{"compound": "Si2Ge3C", "space_group": "Imm2, #44", "method": "r2SCAN", "density [g/cm³]": 4.430, "mean distance to the nearest neighbour [Å]": 2.141, "lattice constant a [Å]": 3.681, "lattice constant b [Å]": 11.12, "lattice constant c [Å]": 5.240, "mean distance from Si to its nearest neighbour [Å]": 2.355}
{"compound": "Te2Se", "space_group": "P63mc, #186", "system": "pressure: 3 GPa", "method": "HISS", "calculated band gap [eV]": 0.7}
{"compound": "alumina", "space_group": "Pnma, #62", "method": "r2SCAN", "remark": "doubtful: the cells may differ in a second way, such as a distortion that only some of them made, so their differences needn't come from the stated change", "density [g/cm³]": 3.167, "observed": "Al2O3 (phase not stated): density 4 g/cm³ (fibre)"}
{"compound": "InAlZr2", "space_group": "Pmmm, #47", "method": "HISS", "density of states within about 0.2 eV of the Fermi level [states/eV per atom]": 0.464, "mean Fermi velocity [10⁵ m/s]": 5.780, "shear modulus (Hill average) [GPa]": 65.41, "Young's modulus (Hill average) [GPa]": 163.7, "Poisson's ratio (Hill average)": 0.252, "longitudinal speed of sound in a polycrystal [km/s]": 5.474}
{"compound": "Mg2Y2Cu2As3P", "space_group": "Cm", "method": "r2SCAN", "calculated band gap [eV]": 0.5}
{"compound": "Ag2TeI6", "space_group": "P-31m, #162", "method": "optB88-vdW", "remark": "without LO-TO splitting", "highest zone-center phonon [cm⁻¹]": 142}
{"compound": "Ga5In2Sb7", "space_group": "R3m, #160", "method": "PBEsol", "volume [Å³ per atom]": 30}
{"compound": "HZO", "space_group": "I-4m2, #119", "system": "(001) plane strained biaxially by -0.75%", "method": "PET-MAD-S 1.6 (machine-learned potential)", "energy relative to the unstrained cell [meV/atom]": 1.324, "mean in-plane stress, positive in tension [GPa]": -1.988}
{"compound": "AlNi2Mn", "space_group": "Fm-3m, #225", "method": "LDA", "volume [Å³ per atom]": 11}
{"compound": "PdIrBaO6", "space_group": "P312, #149", "method": "r2SCAN+SOC", "magnetic moment [μB per atom]": 0.3}
{"compound": "TaAl2W6Ti3", "space_group": "Imm2", "method": "PBEsol", "bulk modulus [GPa]": 202}
{"compound": "RuLaBaO4", "space_group": "I4mm, #107", "method": "PBEsol", "volume [Å³ per atom]": 14}
{"compound": "Cs6OTe2", "space_group": "Fm-3m, #225", "method": "SevenNet-l3i5 (machine-learned potential)", "formation energy [eV per atom]": -1.0}
{"compound": "InScS3", "space_group": "P21/m, #11", "system": "ε = +1.5% along [010], all other strain components zero", "method": "PET-OMat-S+D3(BJ) (machine-learned potential)", "energy relative to the unstrained cell [meV/atom]": 1.441, "uniaxial stress, positive in tension [GPa]": 1.274}
{"compound": "SnPbTi2O6", "space_group": "I4mm", "method": "r2SCAN", "volume [Å³ per atom]": 13}
{"compound": "Zn3Pb3Se5Te", "space_group": "P3m1, #156", "method": "r2SCAN-L", "calculated band gap [eV]": 0.7}
{"compound": "Hg3MgSeTe3", "space_group": "R3m, #160", "system": "(0001) plane strained biaxially by -1.6%", "method": "PET-OMat-S (machine-learned potential)", "remark": "without LO-TO splitting", "highest zone-center phonon [cm⁻¹]": 253}
{"compound": "NbFeAs", "space_group": "F-43m", "method": "TASK", "electron effective mass [electron masses]": 0.31}
{"compound": "GaMg2LiS4", "space_group": "I-42m, #121", "method": "HSE06", "calculated smallest direct gap [eV]": 4.369}
{"compound": "AuBr3", "space_group": "P-1", "system": "at 4.5 GPa", "method": "HSE06+D3", "remark": "without LO-TO splitting", "highest zone-center phonon [cm⁻¹]": 269}
{"compound": "Au8VNb", "space_group": "Cmmm, #65", "method": "LDA", "density of states within about 0.2 eV of the Fermi level [states/eV per atom]": 0.583, "largest spin moment on one atom [μB]": 0.000}
{"compound": "Al2Mg6Ba", "space_group": "P4/mmm, #123", "method": "PET-MAD-S 1.6 (machine-learned potential)", "formation energy [eV per atom]": -0.1}
{"compound": "antiperovskite AlLa3C", "method": "PET-OMAD-S (machine-learned potential)", "volume [Å³ per atom]": 28}
{"compound": "VFe3O6", "space_group": "R3", "method": "r2SCAN", "remark": "not the ground state; doubtful: two programs disagree under PBEsol", "energy of mixing from Fe2O3 and V2O3 in the R-3c structure [meV/atom]": -191.4}